Computed values

compound; case; theory; remark; ¹⁷O QCC (C_Q) [MHz]; asymmetry ηQ of the quadrupole coupling tensor
amorphous InGaZnO4 (cooled at 270 K/ps); "O atom (bonded to 1 In, 1 Ga and 2 Zn; 3.05 Å from the defect) at an O vacancy holding one H (charge +1; as H on metal; the missing O was bonded to 2 In and 2 Zn; nearest metals Zn at 2.0 Å, Zn at 2.0 Å, In at 2.1 Å, Zn at 3.2 Å and Ga at 3.3 Å)"; DFT-r2SCAN; "such values missed their lab check; a learned potential made the glass; includes a lasting rearrangement of the glass"; -1.75; 0.32